Simulation summary

Q: What does PBE+D3(BJ) give for C₃Ge₂Si₅ [Cm]?
A: The density of states within about 0.4 eV of the Fermi energy is 0.212 states/eV per atom.

Q: What does BLYP give for Si₂Tc₂Th [I4/mmm] (at a (001) biaxial strain of +1.6%, indices referred to the ordered structure's axes)?
A: The density of states within about 0.4 eV of the Fermi energy is 0.855 states/eV per atom.